First-principles data

We ran r2SCAN+rVV10 shifted to the HSE06 gap on Rb2MoSe4 in Pnma and found that its refractive index along the a axis at 589 nm is 3.78, its n (E ∥ b, λ = 589 nm) is 3.42 and its refractive index n_c at 589 nm is 3.87.
When Hf2N2Te in Immm, orthorhombic is calculated with r2SCAN shifted to the HSE06 gap, the refractive index along the a axis at 589 nm is 3.56, the n (E ∥ b, λ = 589 nm) is 2.73 and the refractive index n_c at 589 nm is 3.01.
We ran r2SCAN shifted to the HSE06 gap + spin-orbit coupling on NaLiPo in Pnma and found that its refractive index along the a axis at 589 nm is 2.80, its n (E ∥ b, λ = 589 nm) is 2.79 and its refractive index n_c at 589 nm is 2.83.
We ran r2SCAN+rVV10 shifted to the HSE06 gap on CsPuGeS3 in P2_1/m, monoclinic and found that its refractive index at 589 nm at 23° to the c axis is 2.30, its principal refractive index at 589 nm (43° from a) is 2.53 and its n (E ∥ b, λ = 589 nm) is 3.07.
We ran r2SCAN shifted to the HSE06 gap + spin-orbit coupling on SrBi2Se4 in R-3m, rhombohedral and found that its refractive index for 589 nm light polarised normal to the c axis is 4.01 and its refractive index n_c at 589 nm is 3.87.
When Sr3ZnCoO6 in C2/c, monoclinic is calculated with r2SCAN+U shifted to the HSE06 gap, the refractive index at 589 nm at 26° to the c axis is 2.17, the n (E ∥ b, λ = 589 nm) is 2.20 and the principal refractive index at 589 nm (30° from a) is 2.31.
When Pb2SCl2 in P-3m1, trigonal is calculated with r2SCAN+rVV10 shifted to the HSE06 gap, the refractive index for 589 nm light polarised normal to the c axis is 2.77 and the refractive index n_c at 589 nm is 2.62.
When Tl5InO4 in C2/m is calculated with r2SCAN+rVV10 shifted to the HSE06 gap, the n (E ∥ b, λ = 589 nm) is 3.21, the refractive index at 589 nm at 20° to the c axis is 3.33 and the principal refractive index at 589 nm (32° from a) is 3.39.
We ran r2SCAN+rVV10 shifted to the HSE06 gap on Na2Sc2ThTe6 in C2/m, monoclinic and found that its n(589 nm, E ⊥ ab) is 2.89, its n (E ∥ b, λ = 589 nm) is 3.57 and its refractive index along the a axis at 589 nm is 3.63.
When H4B2O4 in P2_1/c, monoclinic is calculated with r2SCAN+rVV10 shifted to the HSE06 gap, the refractive index at 589 nm at 28° to the c axis is 1.48, the n (E ∥ b, λ = 589 nm) is 1.61 and the principal refractive index at 589 nm (51° from a) is 1.62.
When Ba3PaPu2O9 in C2/m, monoclinic is calculated with r2SCAN shifted to the HSE06 gap, the principal refractive index at 589 nm (45° from a) is 2.78, the refractive index at 589 nm at 45° to the c axis is 2.27 and the n (E ∥ b, λ = 589 nm) is 2.30.
When K2BaRhO4 in I-4m2, tetragonal is calculated with r2SCAN shifted to the HSE06 gap, the refractive index for 589 nm light polarised normal to the c axis is 2.41 and the refractive index n_c at 589 nm is 1.86.
We ran r2SCAN+rVV10 shifted to the HSE06 gap on K3MnSc3Se8 in R-3m, rhombohedral and found that its refractive index for 589 nm light polarised normal to the c axis is 2.80 and its refractive index n_c at 589 nm is 2.59.
When RbSrMnBr5 in C2/c, monoclinic is calculated with r2SCAN+U+rVV10 shifted to the HSE06 gap, the RI at 589 nm (almost normal to the bc plane) is 1.71, the n (E ∥ b, λ = 589 nm) is 1.72 and the refractive index at 589 nm at 5° to the c axis is 1.73.
We ran r2SCAN+rVV10 shifted to the HSE06 gap on KBa3NpS6 in R-3c, rhombohedral and found that its refractive index for 589 nm light polarised normal to the c axis is 2.59 and its refractive index n_c at 589 nm is 2.51.
When C26H6F4N4S4 in P-1, triclinic is calculated with r2SCAN+rVV10 shifted to the HSE06 gap, the refractive index at 589 nm at 44° to the c axis is 0.50, the principal refractive index at 589 nm (24° from a) is 1.00 and the n(589 nm) at 33° from the b axis is 2.24.
When SrSO3 in Pnma, orthorhombic is calculated with r2SCAN shifted to the HSE06 gap, the refractive index along the a axis at 589 nm is 1.73, the n (E ∥ b, λ = 589 nm) is 1.79 and the refractive index n_c at 589 nm is 1.77.
We ran r2SCAN+rVV10 shifted to the HSE06 gap on Cs2TlSb2Cl9 in P-3m1, trigonal and found that its refractive index for 589 nm light polarised normal to the c axis is 2.21 and its refractive index n_c at 589 nm is 2.19.
We ran r2SCAN+rVV10 shifted to the HSE06 gap on Tl4Nb2O7 in P-3m1, trigonal and found that its refractive index for 589 nm light polarised normal to the c axis is 2.31 and its refractive index n_c at 589 nm is 2.19.
We ran r2SCAN shifted to the HSE06 gap on Ba4PdRe2O12 in C2/m, monoclinic and found that its RI at 589 nm (almost normal to the bc plane) is 2.44, its refractive index at 589 nm at 3° to the c axis is 2.61 and its n (E ∥ b, λ = 589 nm) is 2.61.
When KNa2IrN2 in Pnnm is calculated with r2SCAN shifted to the HSE06 gap, the refractive index along the a axis at 589 nm is 2.36, the n (E ∥ b, λ = 589 nm) is 2.47 and the refractive index n_c at 589 nm is 2.00.
We ran r2SCAN+rVV10 shifted to the HSE06 gap on BaSe2 in I4/mmm, tetragonal and found that its refractive index for 589 nm light polarised normal to the c axis is 2.53 and its refractive index n_c at 589 nm is 2.90.
We ran r2SCAN+rVV10 shifted to the HSE06 gap on C14H10ClN3S in P-1, triclinic and found that its refractive index at 589 nm at 43° to the c axis is 1.68, its n(589 nm) at 28° from the b axis is 1.92 and its principal refractive index at 589 nm (28° from a) is 2.01.
When Tl2VI4Cl2 in C2/m, monoclinic is calculated with r2SCAN+U+rVV10 shifted to the HSE06 gap, the refractive index at 589 nm at 35° to the c axis is 2.33, the principal refractive index at 589 nm (39° from a) is 2.25 and the n (E ∥ b, λ = 589 nm) is 2.47.